formula & space group & case & functional & remark & defect formation energy [eV] \\
\hline
Ag$_4$Al$_3$ & R3m, No. 160 & neutral Ag-on-Al antisite ($\mathrm{Ag_{Al}}$) (site 2 of 3), supercell of 28 atoms, under aluminum-rich conditions & SevenNet-l3i5 (machine-learned potential) & - & 0.03 \\
Ta$_4$IrCo & P4/mcc, No. 124 & neutral Co vacancy ($\mathrm{V_{Co}}$), 24-atom supercell, elemental reference states & PET-OMat-S (machine-learned potential) & - & 2.49 \\
gamma-titanium aluminide & - & neutral Al vacancy ($\mathrm{V_{Al}}$), supercell of 32 atoms, under aluminum-rich conditions & r²SCAN & - & 3.01 \\
La2IrRhP2O2 & P-4m2 & neutral O vacancy (site 2 of 2), 32-atom cell, from the pure elements & r²SCAN & - & 5.67 \\
Zn$_2$Cr$_3$AlSe$_8$ & R-3m, No. 166 & neutral Zn vacancy ($\mathrm{V_{Zn}}$), 28-atom supercell, elemental reference states & r²SCAN & - & 2.65 \\
MgSnC$_2$O$_6$ & R-3, No. 148 & neutral O vacancy ($\mathrm{V_{O}}$), 40-atom supercell, elemental reference states & TM & doubtful: it includes the strain energy of another functional's geometry & 4.71 \\
Ti$_2$Zr$_2$MoC$_5$ & R3m, No. 160 & neutral Zr-on-Mo antisite ($\mathrm{Zr_{Mo}}$), 40-atom supercell, elemental reference states & r2SCAN+rVV10 & - & -1.82 \\
HfSnPt2Se8 & C2/m & neutral Se vacancy (site 1 of 4), 24-atom cell, from the pure elements & PET-OMAD-S (machine-learned potential) & doubtful: it includes the strain energy of another functional's geometry & 2.07 \\
Au$_5$Cu$_4$Al & P4/mmm, No. 123 & neutral Cu vacancy ($\mathrm{V_{Cu}}$) (next to 8 Au and 6 Cu), 40-atom supercell, elemental reference states & optPBE-vdW & doubtful: it includes the strain energy of another functional's geometry & 0.28 \\
Ca$_3$RhGa$_3$Ge$_2$ & P-62m, No. 189 & neutral Ga vacancy ($\mathrm{V_{Ga}}$), 27-atom supercell, elemental reference states & HSE06 & doubtful: it includes the strain energy of another functional's geometry & 1.74 \\
Rb$_2$KAt$_3$ & P-3m1, No. 164 & neutral At vacancy ($\mathrm{V_{At}}$) (next to 3 K and 3 Rb), 24-atom supercell, elemental reference states & r2SCAN+D3(BJ) & doubtful: it includes the strain energy of another functional's geometry & 3.87 \\
Lu5Tl3 & P63/mcm & neutral O interstitial, 32-atom cell, Tl-rich & BEEF-vdW & doubtful: it includes the strain energy of another functional's geometry & -5.54 \\
MgPd$_{14}$In & P4/mmm, No. 123 & neutral Pd vacancy ($\mathrm{V_{Pd}}$) (site 1 of 5), 32-atom supercell, elemental reference states & r²SCAN & - & 1.42 \\
ScZnCrO4 & Imma & neutral Zn vacancy, 28-atom cell, from the pure elements & r2SCAN+rVV10 & - & 4.71 \\
Cs$_5$AuO$_2$Se & P4/mmm, No. 123 & neutral Se vacancy ($\mathrm{V_{Se}}$), 36-atom supercell, elemental reference states & GGA-PBEsol & - & 3.60 \\
Ga$_4$Al$_3$P$_3$As$_4$ & R3m, No. 160 & neutral As vacancy ($\mathrm{V_{As}}$) (site 3 of 4), 42-atom supercell, elemental reference states & r²SCAN & - & 4.26 \\